Calculated properties

PBE predicts that wurtzite MgO has a highest Γ-point phonon frequency of the simulation cell of 533.0 cm-1.